| Formula | System | Functional | Remark | EB(Al 2p3/2) − EB(substrate Al 2p3/2) [eV] |
|---|---|---|---|---|
| clean (110) surface of RuAl | surface Al atom (bonded to 6 Ru and 3 Al, and to O of the adsorbate; level with the adsorbate-free surface's top heavy atom) beside intact adsorbed OH, surface coverage 1.00 nm⁻² | PBEsol ΔSCF on r²SCAN+rVV10 geometries | its lab check passed, but had no case like this | 0.68 |